Calculated properties

r²SCAN+rVV10 with HSE06 band edges run on chalcopyrite silver gallium selenide, silver self-interstitial finished: ε(0/+) − Ev = 1.42 eV, Ec − ε(0/+) = 0.01 eV
HSE06 hybrid DFT run on chalcopyrite MgSnSb2, lithium-on-magnesium substitution finished: ε(-/0) − Ev = 0.02 eV, Ec − ε(-/0) = 1.00 eV